Computed values

1. tetragonal PtS, at a pressure of 6 GPa: DFT-r2SCAN (remark: doubtful: two programs disagree under PBEsol) computed band gap 0.80 eV; vs expt.: PtS (P42/mmc) at ambient pressure: band gap = 0.64 eV (thermal gap)
2. Pb2Mg2S3Se in R-3m: DD-RSH-CAM+SOC computed band gap 0.55 eV